First-principles data

formula  space group  case  functional  n (film, λ = 248 nm)  optical constant k of the film at 248 nm
Ba2Ir3O8  R-3m  gap: HSE06, wavelength: 248, period: 100, width: 30, height: 150  r²SCAN, with independent particles  2.45  0.80
CuFe<sub>2</sub>V<sub>3</sub>O<sub>12</sub>  P-1  gap: own, wavelength: 248, period: 100, width: 30, height: 150  r²SCAN+U, with independent particles  2.10  1.11
arsenic  R-3m  gap: own, wavelength: 248, period: 100, width: 30, height: 150  r²SCAN, with independent particles  2.39  2.30
La<sub>3</sub>Mg<sub>2</sub>Ga<sub>9</sub>  Immm  gap: HSE06, wavelength: 248, period: 100, width: 30, height: 150  PBEsol, with independent particles  1.16  2.76
SrAgAs  P6<sub>3</sub>/mmc  gap: own, wavelength: 248, period: 100, width: 30, height: 150  r²SCAN with the gap of ABINIT's r²SCAN, with independent particles  1.76  1.92
La<sub>3</sub>Sb<sub>2</sub>Te  Immm  gap: HSE06, wavelength: 248, period: 100, width: 30, height: 150  PBEsol, with independent particles  2.36  2.24
La<sub>6</sub>OsO<sub>12</sub>  R-3  gap: own, wavelength: 248, period: 100, width: 30, height: 150  r²SCAN, with independent particles  2.40  0.18
Cu<sub>2</sub>NiSnO<sub>4</sub>  P2/m  gap: G0W0, wavelength: 248, period: 100, width: 30, height: 150  r²SCAN with the gap of VASP's G0W0@r²SCAN, with independent particles  2.49  1.53